Simulation summary

According to PET-OMAD-S (machine-learned potential), W2Si3C5 in R3m has a bulk modulus of 229 GPa.
At the PBEsol level, TaNb2Ru6Pt3 in C2/m shows a density of states within about 0.4 eV of the Fermi level of 0.729 states/eV per atom, a shear modulus (Hill average) of 175.5 GPa, a Young's modulus (Hill average) of 441.5 GPa, a highest zone-centre vibration of the computed cell of 235.3 cm⁻¹, an energy of mixing from NbRu2Pt and TaRu2Pt in the P4/mmm structure of 0.007 meV/atom and a Poisson's ratio (Hill average) of 0.258.
According to N12, Cd3Hg2STe4 in R3m has a calculated band gap of 0.00 eV.
According to vdW-DF-cx, Cd6MgTe7 in R3m has a hole mass (harmonic mean over directions) of 0.196 m_e.
According to HSE06+D3(BJ), ReSeTe in Pm has a density of states within about 0.2 eV of the Fermi level of 0.187 states/eV per atom, a shear modulus (Hill average) of 34.09 GPa, a Young's modulus (Hill average) of 86.23 GPa and a Poisson's ratio (Hill average) of 0.265.
According to PBEsol, AlB2-type CaSi2 in P6/mmm has a formation energy of -0.37 eV per atom. Experimentally, CaSi2 (R-3m) has a formation enthalpy of -151.04 kJ/mol.
According to PET-OMat-S (machine-learned potential), NiPt2 in I4/mmm (remark: without LO-TO splitting) has a highest zone-center phonon frequency of 238 cm⁻¹.
At the LDA level, Zr6PtAg in Pm-3 shows a density of states within about 0.2 eV of the Fermi level of 1.187 states/eV per atom.
At the PBEsol level, KAsF4 in C2 ((001)-plane biaxial strain: +1.5%, cell clamped out of plane) (remark: without LO-TO splitting) shows a highest zone-center phonon frequency of 591 cm⁻¹.
According to PBEsol, ZrNb2Si2C5 in R3m has a density of states within about 0.2 eV of the Fermi level of 0.380 states/eV per atom.
At the MACE-MPA-0+D3(BJ) (machine-learned potential) level, HOF in P212121 (P = 3 GPa) (remark: doubtful: it relaxed to a cell whose proportions differ from the given one's by over 8%) shows a lowest optical phonon at the zone centre (negative if imaginary) of 106.0 cm⁻¹.
At the PBEsol level, Zn3MoO6 in R3 shows an elastic Debye temperature of 356.5 K.
According to r2SCAN+rVV10, Ge2S3 in R-3 (ε_[0001] = +2%, uniaxial) has a lattice constant a of 6.075 Å, a lattice constant c of 20.25 Å, a density of 3.717 g/cm³, a mean distance to the nearest neighbour of 2.401 Å, a shortest distance from S to its first shell of neighbours of 2.392 Å and a longest distance from S to its first shell of neighbours of 2.435 Å.
At the optB86b-vdW level, Sc2SbP in P63/mmc shows a density of states within about 0.2 eV of the Fermi level of 0.395 states/eV per atom.
According to AFQMC, RbIBr2 in R-3m has a cohesive energy of 2.286 eV/atom.
At the r2SCAN level, AgAu5Cd2 in I4/mmm (fixed AgAu5In2 cell) shows a lowest optical phonon at the zone centre (negative if imaginary) of 27.08 cm⁻¹.
According to OFR2, rock-salt InAs in Fm-3m (uniaxial ε_[110] = -4.5%, ε_⊥ = 0) has a calculated band gap of 0.00 eV. Experimentally, unstrained InAs (phase not stated) has a band gap of 0.36 eV (300 K, thermal band gap).
According to SOGGA, Ag2Pd2Ni in P2/m has a net magnetic moment of 0.14 μB per atom.
At the PET-MAD-S 1.6 (machine-learned potential) level, B5N3As2 in Imm2 shows a volume of 8.6 Å³ per atom.
At the PBEsol level, Ti5TaAu2 in P-4m2 shows a lowest optical phonon at the zone centre (negative if imaginary) of 101.0 cm⁻¹, a resistivity from phonons at 300 K (in the basal plane) of 24.39 μΩ cm, a resistivity from phonons at 300 K (along c) of 38.16 μΩ cm, an electron-phonon coupling constant λ of 0.266 and an electrons' mean free path at 300 K of 5.628 nm.
According to r2SCAN, InGaAl4Sb6 in P3m1 (remark: without LO-TO splitting) has a highest zone-center phonon frequency of 328 cm⁻¹.
At the BLYP level, LaCuSb2 in P4/nmm shows a volume of 27.3 Å³ per atom.
According to r2SCAN, Au3VTe4 in P-43m (remark: without LO-TO splitting) has a highest zone-center phonon frequency of 245 cm⁻¹.
According to HSE06, MgPbSn2Te4 in P2/m (+1.5% (001) biaxial strain) has a calculated smallest direct gap of 0.672 eV, an energy relative to the unstrained cell of 2.864 meV/atom and a mean in-plane stress, positive in tension of 0.948 GPa.
At the SevenNet-0 (machine-learned potential) level, face-centered cubic Al (shear strain of +3.38% between the [001] and [110] directions) shows an energy relative to the unstrained cell of 1.408 meV/atom and a shear stress of 0.807 GPa.
At the r2SCAN-L level, In2Ga2N3As in Pmm2 (+3.6% biaxial strain in the (010) plane, other dimensions held) shows a density of states within about 0.2 eV of the Fermi level of 0.110 states/eV per atom.
According to SevenNet-l3i5 (machine-learned potential), Ge4Se3Te in Cmmm (remark: without LO-TO splitting) has a highest zone-center phonon frequency of 170 cm⁻¹.
According to HSE06, Ti2VNi in P4/mmm has a formation energy of -0.16 eV per atom.
At the HSE06 level, CuAuZnSnSe4 in I-4 shows a formation energy of -0.42 eV per atom.
At the optB88-vdW level, WMoPt4 in P4/mmm shows a density of states within about 0.2 eV of the Fermi level of 0.738 states/eV per atom, a shear modulus (Hill average) of 110.2 GPa, a Young's modulus (Hill average) of 289.8 GPa, an elastic constant C11 of 468.8 GPa, an elastic constant C12 of 123.5 GPa and an elastic constant C13 of 189.2 GPa.
At the r2SCAN level, zinc-blende ZnS in F-43m (shear strain of +1.5% between the [110] and [001] directions) shows a calculated smallest direct gap of 2.674 eV. Experimentally, unstrained ZnS (β, F-43m) has a band gap of 3.54 eV (300 K).
At the r2SCAN0 level, TlAsF6 in R-3m (on the lattice of TlSbF6) shows a calculated smallest direct gap of 7.670 eV.